Simulation summary

When the isolated neutral Ar–Lu diatomic system (b = 0 trajectory on the lowest electronic state found, as a function of relative translational energy) is calculated with scalar-relativistic LDA (remark: not checked against measurements), the classical turning point at 1 eV is 2.253 Å, the classical turning point at 3 eV is 1.980 Å, the classical turning point at 10 eV is 1.670 Å, the classical turning point at 30 eV is 1.380 Å, the classical turning point at 100 eV is 1.072 Å and the classical turning point at 300 eV is 0.824 Å.

When cation-deficient wurtzite Al0.67Sc0.33N with 2.08% of cation sites vacant to compensate Ti on 6.25% of cation sites (fully relaxed, single Al28Sc16Ti3N48 SQS, single domain) is calculated with r2SCAN+rVV10 (remark: not checked against measurements), the C11 is 298 GPa, the C12 is 160 GPa, the C13 is 134 GPa, the C33 is 169 GPa and the C44 is 113 GPa.

We ran binary-encounter-Bethe (BEB) theory on Hartree-Fock orbitals with an ωB97M-V threshold on gaseous SeH(SMe) (name: hydrido(methanethiolato)selenium) (remark: not checked against measurements) and found that its total electron ionization (EI) cross-section maximum is 11.2 Å² and its electron energy at the ionization cross section maximum is 62 eV.

We ran r2SCAN+rVV10 on the etch step (*O)TiF3 + HF(g) + H2O(g) → *OH + H2O(g) + TiF4(g) (HF breaking the last Ti-O back bond, with H2O as the proton's relay; once the site has reacted with 2 HF; Ti in place of the reacting Si atom; the site also has a dative bond to *OH) on single-silanol-terminated (101) surface of α-cristobalite SiO2 with a hydroxyl density of 4.9 nm⁻² (1.63 nm² surface cell) and found that its E_coads(with ZPE) − E_coads(without ZPE) for both molecules before reaction is 0.20 eV and its ZPVE term in ΔEr (sep. reactants → sep. products) is 0.05 eV.

When HfCl4 adsorbed on a full inhibitor layer of hexafluoroacetylacetone (enol) (bound by Hhfac + NH2* → C5HO2F6* + NH3; 1.7 per nm²) on amorphous Si3N4 with 4.3 NH2 and 4.3 NH per nm² (1.16 nm² cell) is calculated with transition-state theory on HSE06-D3(BJ)//r2SCAN+rVV10 (remark: not checked against measurements; one patch of a glass that a learned potential made; the slab has a lower form; with estimated vibrations), the Arrhenius parameter Ea of molecular desorption at 250 °C is 0.84 eV, the log10 k_des (k_des in s⁻¹) for desorption of the intact molecule at 150 °C is 8.8, the log10 k_des (k_des in s⁻¹) for desorption of the intact molecule at 250 °C is 10.7 and the log10 k_des (k_des in s⁻¹) for desorption of the intact molecule at 350 °C is 12.0.

We ran transition-state theory on optB88-vdW//r2SCAN+rVV10 on the reaction Ru(tmm)(CO)3 → Ru(tmm)(CO)2* + CO (Ru(tmm)(CO)3 = tricarbonyl(trimethylenemethane)ruthenium) at a full inhibitor layer of butylphosphonic acid (bound by BuPO3H2 + OH* → PC4H10O3* + H2O; 4.5 per nm²) on hydroxylated m-ZrO2(-111) with 4.5 bridging OH/nm² (in-plane cell area 1.33 nm², pressure of the gas 10 Pa) (remark: not checked against measurements; a surface atom is drawn up, over an unknown barrier; from a constrained structure, not a true saddle; the final products' energy is unknown; the reference layer relaxed to a lower form; with estimated vibrations) and found that its lg(r_net / s⁻¹) per site, competing pathways excluded, T = 150 °C is -97.6, its lg(r_net / s⁻¹) per site, competing pathways excluded, T = 250 °C is -79.1 and its lg(r_net / s⁻¹) per site, competing pathways excluded, T = 350 °C is -66.5.

We ran HSE06 on r2SCAN geometries on an O atom (bonded to 1 In and 3 Zn at 2.00 to 2.11 Å) in non-crystalline In–Ga–Zn oxide with [In]:[Ga]:[Zn] = 1:1:4 (melt-quench model no. 1, without defects) (remark: such values missed their lab check; a learned potential made the glass) and found that its ¹⁷O quadrupole coupling constant (C_Q) is 3.37 MHz.

We ran r2SCAN-D4//ωB97X-D3(BJ) on the gas-phase dissociative ionization e⁻ + InMe(dmp) → In(dmp) + CH3⁺ + 2 e⁻ (dmp: 3-dimethylaminopropyl) (remark: not checked against measurements) and found that its thermochemical threshold Eth(0 K) is 11.36 eV.

We ran PBE0-D3(BJ)//ωB97X-D3(BJ) on the gas-phase ion-pair formation e⁻ + CH2FCl → CHFCl⁺ + H⁻ + e⁻ (remark: not checked against measurements) and found that its thermochemical threshold Eth(0 K) is 11.92 eV.

We ran LC-ωPBE-D3(BJ)/SMD//B3LYP-D4 on HCl-induced rupture of the Zn–O bond of Zn(OH)(H2O)2–OZn(OH)(H2O)2 in aqueous medium (cluster representing an oxide of In, Ga, Zn or Sn, like IGZO or ITO) (pathway with the new ligand coordinating to the metal first, 3 additional explicit waters, preformed etchant complex at 1 mol/L) (remark: this method missed its lab check; the metal has fewer neighbors than in many solids, so may react far more easily than its film; the metal may hold too few waters; ωB97M-V's barriers on metals are below measured ones; forms with a further bridge, which can be much lower, were left out) and found that its free energy of activation ΔG_act (25 °C, max. rise from reactants or any prior minimum) is 47.5 kJ/mol and its common logarithm of the transition-state theory (TST) rate per bond per second with 1 molar pre-associated etchant at 25 °C is 4.5.

We ran B3LYP-D4/C-PCM with no outer waters on aqueous-phase [Hf(H3SiO4)(OH)3(H2O)2] (distorted octahedral, singlet, ligand bound by 1 O, protonated at O ×3; ligand, in any protonation state: silicate) and found that its interatomic distance from Hf to the ligand's O donor atom is 2.080 Å, its shortest Hf–O(hydroxo) bond distance is 2.008 Å, its longest Hf–OH bond length is 2.045 Å, its distance from Hf to the nearest coordinated water oxygen is 2.317 Å and its maximum Hf–O(water) bond length is 2.356 Å.

When the B-N hydrolysis step in acidic wet etching of SiBN (modeled by the B(OH)2-NHSiH3 cluster) with aqueous H3O⁺ (3 additional explicit H₂O, etchant at 1 mol L⁻¹, associative reaction path) is calculated with DLPNO-CCSD(T)/CBS//B3LYP-D4 plus ωB97M-V/SMD solvation (remark: this method missed its lab check), the free energy of activation ΔG_act (25 °C, max. rise from reactants or any prior minimum) is 49.6 kJ/mol and the log10 of the per-bond transition state theory rate in s⁻¹ at 25 °C in 1 M etchant is 4.1.

We ran harmonic transition-state theory on rev-vdW-DF2 on the reaction MeCpH* → (MeCp)* + H* on Al/Sc-terminated Al3Sc(111) (MeCpH: 1-methylcyclopentadiene) (remark: this method missed its lab check on barriers) and found that its log10 k_fwd (s⁻¹) at 200 °C is 11.3, its log10 k_fwd (s⁻¹) at 300 °C is 11.6, its log10 k_fwd (s⁻¹) at 400 °C is 11.8, its 300 °C reverse rate constant per site at unit coverages, log10(k/s⁻¹) is 3.4 and its log10 of the reactive sticking probability at 300 °C is 0.0.

When the gas-phase ion-pair formation e⁻ + Nb(NtBu) → Nb⁻ + NtBu⁺ (rearranged) + e⁻ is calculated with ωB97M-V//ωB97X-D3(BJ) (remark: not checked against measurements; unsure, as CCSD(T) disagrees; an atom's spin-orbit lowering may be too small), the thermochemical threshold Eth(0 K) is 10.34 eV.

When N_O in low-density a-InGaZnO4 (5.24 g/cm³) (O site, originally CN = 3 with r(O–Ga) = 1.80, 1.87 Å and r(O–Zn) = 1.95 Å, EC − EF = 0, w.r.t. ½N2 and ½O2) is calculated with HSE06 (remark: a learned potential made the glass; not checked against measurements, and a related check on crystals missed; one site in one model), the formation energy in charge state +1 is 6.06 eV and the formation energy in charge state -1 is 4.07 eV.

We ran r2SCAN (VASP) on an interstitial silver atom at an extrinsic-type stacking fault lying in the (111) plane of germanium [Fd-3m] (q = +1, with respect to the lowest-energy site in the bulk) (remark: not checked against measurements) and found that its site energy at 0.4 Å from the fault center with 4 Ge neighbors is -0.046 eV and its site energy at 3.3 Å from the fault center with 6 Ge neighbors is -0.240 eV.